Calculated properties

## rhombohedral CsO₃Cl (R3m, No. 160), +1.5% biaxial strain parallel to (112̄0), zero out-of-plane strain
PBE results
energy relative to the unstrained cell: 0.145 meV/atom
mean in-plane stress, positive in tension: 0.363 GPa

## tetragonal NbRuSr₂O₆ (P4/mmm, No. 123), +3% biaxial strain parallel to (001), zero out-of-plane strain
MACE-MPA-0 (machine-learned potential) results
energy relative to the unstrained cell: 25.48 meV/atom
mean in-plane stress, positive in tension: 9.514 GPa

## SnSi4Ge5 (Cm), +1.6% uniaxial strain along [001]
PBEsol results
energy relative to the unstrained cell: 2.547 meV/atom
uniaxial stress, positive in tension: 2.292 GPa

## tetragonal In₄CuAg (I422, No. 97), uniaxial [001] strain of +3%, laterally clamped
r2SCAN+D3(BJ) results
remark: doubtful
energy relative to the unstrained cell: 4.810 meV/atom

## tetragonal Ti₃Sr₄O₁₀ (I4/mmm, No. 139), -0.8% uniaxial strain parallel to [100]
PET-OMat-S (machine-learned potential) results
energy relative to the unstrained cell: 0.643 meV/atom
uniaxial stress, positive in tension: -1.969 GPa

## orthorhombic ordered In₀.₇₅Ga₀.₂₅Te₀.₅Se₀.₅ (F222, No. 22), +1.5% biaxial strain parallel to (010), zero out-of-plane strain
MACE-MPA-0 (machine-learned potential) results
energy relative to the unstrained cell: 2.641 meV/atom
mean in-plane stress, positive in tension: 0.888 GPa

## trigonal ordered W₀.₅Mo₀.₅N (P3m1, No. 156), under biaxial strain of +0.75% in the (0001) plane
PET-OMat-S (machine-learned potential) results
energy relative to the unstrained cell: 1.854 meV/atom
mean in-plane stress, positive in tension: 3.819 GPa

## Ga4P3As (P-4m2), -2.4% biaxial strain in the (001) plane
PBE+D3 results
energy relative to the unstrained cell: 10.26 meV/atom
mean in-plane stress, positive in tension: -3.299 GPa

## α-cristobalite SiO₂, +2% uniaxial strain parallel to [110]
non-SCC DFTB (tight binding) results
energy relative to the unstrained cell: 1.068 meV/atom
uniaxial stress, positive in tension: 1.276 GPa

## rhombohedral In₂SbBi (R3m, No. 160), under biaxial strain of +1.6% in the (0001) plane
PBE+D3(BJ) results
energy relative to the unstrained cell: 4.196 meV/atom
mean in-plane stress, positive in tension: 1.103 GPa

## cubic OsK₂Br₆, -1% uniaxial strain parallel to [001]
PET-OMat-S (machine-learned potential) results
energy relative to the unstrained cell: 0.097 meV/atom
uniaxial stress, positive in tension: -0.100 GPa

## HfMn6Sn6 (P6/mmm), -1.5% biaxial strain in the (0001) plane
PET-OMat-S (machine-learned potential) results
energy relative to the unstrained cell: 5.859 meV/atom
mean in-plane stress, positive in tension: -3.672 GPa